Calculated properties

## Cs3K(TeO3)2 [P-1]
r²SCAN+rVV10 results
net magnetic moment μ: 0.0 Bohr magnetons per atom

## Mn₆O₃₀Si₁₁V [#1]
r²SCAN+U results
remark: the magnetic order is undecided
magnetization: 0.27 T
energy of the lowest non-ferromagnetic order relative to the ferromagnetic state: -2 meV per magnetic atom

## CuO₈P₃ [#2]
hybrid DFT (HSE06) results
calculated band-gap energy: 3.3 eV

## Ca₂Pd [#189], (101̄0)-oriented surface
DFT (r2SCAN) results
work function Φ: 2.6 eV